Computed values

* 2H-Ag, (0001) surface plane, film 9.6 angstroms in thickness: GGA-PBEsol work function 4.6 eV; vs measured: Ag (phase not stated): work function 4.26 eV (relatively uncertain value, photoemission)
* ordered Mg₀.₆Zn₀.₄O (No. 12): PBE+U (remark: doubtful) hole mass (harmonic mean over directions) 1.194 m_e